compound	space group	system	functional	remark	result	experiment
strontium trisulfide (SrS3)	Aea2, no. 41	-	DSH	-	calculated band gap 2.68 eV	-
Rh2CoSe6	C2/m, no. 12	(100) face, 9.1 Å film	r2SCAN	-	calculated band gap 0.00 eV	-
Rb2KNaCu2As2	Pm, no. 6	-	PBEsol	doubtful	static dielectric constant 13.2	-
K2ZnTe2	C2/c, no. 15	neutral tellurium-on-zinc antisite (Te(Zn)), 30-atom cell, from the pure elements	BLYP	doubtful: it includes the strain energy of another functional's geometry	formation energy 2.41 eV	-
MgInSnBi	P4mm	-	PBEsol	without LO-TO splitting	highest zone-center phonon frequency 184 cm-1	-
thortveitite-type indium germanate	-	-	HISS	-	calculated widest gap near the Fermi level 5.122 eV; calculated gap between filled and empty levels 5.122 eV	band gap = 4.43 eV
Ti4Co3	R-3, no. 148	scandium-for-titanium substitution (Sc(Ti)) (next to 7 Co and 7 Ti), 1 in 16	PBEsol	-	substitution energy 0.31 eV	-
Sc3VRu4	P4/mmm, no. 123	(110) face, 6.6 Å film	PET-OMat-S (machine-learned potential)	-	surface energy 1.94 J/m2	-
Cs2NaLi3As2	Pm, no. 6	potassium-for-sodium substitution (K(Na)), 1 in 4	PBEsol	-	substitution energy 0.37 eV	-
ScAgZn2	Fm-3m	neutral Ag vacancy, 32-atom cell	LDA	-	density of states within about 0.4 eV of the Fermi level 0.458 states/eV per atom	-
NaHgF3	R3c	-	PET-MAD-S 1.6 (machine-learned potential)	without LO-TO splitting	highest zone-center phonon frequency 406 cm-1	-
Sc5Si2Sb	Fmmm, no. 69	hafnium-for-scandium substitution (Hf(Sc)) (9-fold site), 1 in 20	r2SCAN	-	substitution energy 0.40 eV	-